Simulation summary

With PET-OMat-S (machine-learned potential), we obtain for Sc3GaIn2N6 (Pm) (remark: doubtful: the cell and its end members may not have kept one structure) an energy of mixing from Sc2InN3 and Ga2InN3 in the P21/m structure of 44.16 meV/atom.